At the HSEsol level, ordered CuIn0.5Al0.5O2 (space group P-3m1) (+2% biaxial strain in the (10-10) plane) (remark: doubtful: the step to a band edge, which was taken from another method's bands, may not hold here) shows a theoretical bandgap of 1.87 eV.
According to TPSS, Ni2Pt (space group P-3m1) has a magnetic moment per atom of 0.55 μB/atom.
At the rSCAN level, MgO (space group Fm-3m) shows a theoretical lowest direct band-gap energy E_dir of 5.754 eV. Experimentally, it has a band gap of 7.8 eV (magnesia).
At the GGA-PBE level, Pb2YGe2 (space group P-3m1) shows an average volume per atom of 29.0 A^3/atom.
At the GGA-PBE level, NiCoSi2 (space group Pmc21) shows a lattice parameter a of 3.128 Å, a unit cell dimension b of 5.829 Å, a c of 5.246 Å, a calculated density of 6.035 g cm⁻³, a mean nearest-neighbour distance of 2.279 Å and a shortest Si–neighbor distance in the first coordination shell of 2.262 Å.
According to rVV10, GeSb2S4 (space group R-3m) has a ΔHf of -0.12 eV per atom.
According to r²SCAN+rVV10, KLaRu2O6 (space group Amm2) (+4.5% biaxial strain in the (001) plane, other dimensions held) has a strain energy of 65.76 meV/atom and a mean in-plane stress (negative in compression) of 17.36 GPa.
At the GGA-PBE level, CuAlSiSe4 (space group I-4) (+1.5% biaxial strain in the (001) plane) shows a strain energy of 2.019 meV/atom and a mean in-plane stress (negative in compression) of 0.881 GPa.
According to MACE-MPA-0 (machine-learned potential), FeCo3 (space group P4/mmm) (+2% biaxial strain in the (001) plane) (remark: doubtful: it relaxed to a cell whose proportions differ from the given one's by over 8%) has an average volume per atom of 11.4 A^3/atom.
According to PET-OMat-S (machine-learned potential), Ga4As3Sb (space group Cm) (+0.5% biaxial strain in the (001) plane) has an average volume per atom of 25.5 A^3/atom.
At the revPBE+D3(BJ) level, ordered Ba0.5Ca0.5F2 (space group R-3m) shows a c33 of 101.1 GPa and a c44 of 33.41 GPa.
At the GGA-PBE level, ordered CuIn0.5Ga0.5O2 (space group P-3m1) (remark: doubtful) shows a static k value of 10.4.